| compound | symmetry | system | experimental value | theory | bulk modulus [GPa] |
|---|---|---|---|---|---|
| Mg2SiN3 | Cmc21, No. 36 | - | - | r2SCAN meta-GGA | 140 |
| LuRbO2 | R-3m, No. 166 | - | - | DFT (PBE) | 83 |
| Th2ZnAl3 | P6/mmm | - | - | r2SCAN meta-GGA | 90 |
| ordered FeSe1.5S0.5 | Pm, No. 6 | - | - | r²SCAN+rVV10 | 136 |
| ilmenite-type NaNbO3 | R-3 | - | NaNbO3 (Pbcm): bulk modulus 157.5 GPa (298 K) | r2SCAN meta-GGA | 87 |
| Cu2Y | Imma, No. 74 | - | - | DFT (PBE) | 82 |
| U2O5 | C2/m, No. 12 | - | - | r²SCAN+U | 182 |
| fluorite-type UN2 | - | - | - | r2SCAN meta-GGA | 270 |
| ScHoS2 | R-3m, No. 166 | - | - | DFT (PBE) | 99 |
| MoVB4 | R-3m, No. 166 | - | - | r2SCAN meta-GGA | 304 |
| LiNbO3-type ZnSnO3 | R3c | - | - | r2SCAN meta-GGA | 195 |
| cubic perovskite NiAgF3 | Pm-3m, No. 221 | - | - | r²SCAN+U | 103 |
| full-Heusler TiRu2Si | - | - | - | r²SCAN+rVV10 | 273 |
| AlPrSi2 | P-3m1, No. 164 | - | - | r2SCAN meta-GGA | 81 |
| V2SrO6 | Cmce, No. 64 | no spin | - | r²SCAN+rVV10 | 22 |
| AlLi3F6 | R3, No. 146 | - | - | r2SCAN meta-GGA | 69 |
| BiCdS2Br | C2/m | - | - | r2SCAN meta-GGA | 39 |
| Ga2Zn2Hf | Cmmm, No. 65 | - | - | DFT (PBE) | 96 |
| Be2Th3Ge2C | R-3m, No. 166 | - | - | r2SCAN meta-GGA | 120 |
| TiMoCrB6 | R3m | no spin | - | r2SCAN meta-GGA | 287 |
| Ca3BN3 | P4/mmm | - | - | r2SCAN meta-GGA | 88 |
| GdNi3Sn2 | P6/mmm | - | - | DFT (PBE) | 101 |
| BaAs3 | C2/m, No. 12 | - | - | r²SCAN+rVV10 | 43 |
| SnCu4Mn | F-43m, No. 216 | - | - | r2SCAN meta-GGA | 127 |